First-principles data

Au on Ta's site in amorphous Ru37Ta37N26, mean over sites by RPBE on r2SCAN geometries (remark: not checked against measurements; a learned potential made the glass; only 2 sites gave a value) → formation energy of the substitutional atom, bulk Au and Ta references 2.58 eV
W_Si in MoSi2(112) (tetragonal phase, Si termination, depth 4.4 Å) by rev-vdW-DF2 (remark: this method missed its lab check on pure metals) → energy to replace one silicon atom with tungsten using the elemental solids as reservoirs 2.47 eV